DFT results

At the r2SCAN+rVV10 level, Rb2YbBr4 [I4/mmm] shows an E$_{hull}$ of 39 meV atom⁻¹, a cohesive energy of the solid of 3.47 eV/atom, a mass density of 4.14 g/cm3 and a SOC-corrected formation energy of -2.045 eV/atom.
According to r2SCAN+rVV10, the tantalum molybdenum antimonide TaMoSb [P4/nmm] has a magnitude of e²qQ/h at the Mo site of 1.10 MHz, a highest NQR transition frequency for Mo of 0.330 MHz, an EFG tensor eigenvalue V$_{zz}$ for Sb of -12.4 ×10²¹ V/m², an antimony electric field gradient (EFG) asymmetry parameter of 0.00, a magnitude of e²qQ/h at the Sb site of 163 MHz and a highest NQR transition frequency for Sb of 49.0 MHz.
According to DFT-r2SCAN, intermetallic SrRuGa$_2$ [R$\bar{3}$m] has a minimum ruthenium–gallium bond distance d$_{min}$ of 2.53 Å and a minimum strontium–gallium bond distance d$_{min}$ of 3.30 Å.
According to DFT-r2SCAN, La2Rh3PtGe4 [P-4m2] has a DOS at the Fermi level (SOC included) of 0.53 per eV per atom.
At the DFT-r2SCAN level, Dy2Te4SO14 [P-1] shows a number of electrons in occupied 3p states per S atom of 1.2, a S 3p-band center vs. VBM (occupied states) of -6.21 eV, a number of electrons in occupied 2p states per O atom of 4.9 and an O 2p-band center vs. VBM (occupied states) of -2.57 eV.
According to r2SCAN+rVV10, the cesium terbium bromide Cs$_3$Tb$_2$Br$_9$ [R$\bar{3}$c] has an ab-plane effective electron mass of 12 m0 and an electron effective mass along the c axis of 1.6 m0.
At the r2SCAN shifted to the HSE06 gap+SOC level, the bismuth cadmium sulfide Bi$_2$CdS$_4$ [C2/m] shows a calculated blueshift of the absorption onset from the bandgap of 0.21 eV, a threshold energy for direct absorption of 10 per micrometer of 2.09 eV, a direct absorption coefficient at 589 nm of 11 per μm and a theoretical maximum power conversion efficiency of a 0.5 μm thick solar cell from direct absorption of 24.1 %.
At the r2SCAN+rVV10 level, KHC$_2$O$_4$ [P2$_1$/c] shows an E$_{form}$ of -1.4 eV/atom.